crystal; space group; theory; highest LO frequency of the IR-active modes [cm-1]
SrHfSi3O9; P-6c2; DFT (r2SCAN); 1123
Na2HgO2; I4/mmm; DFT (r2SCAN); 709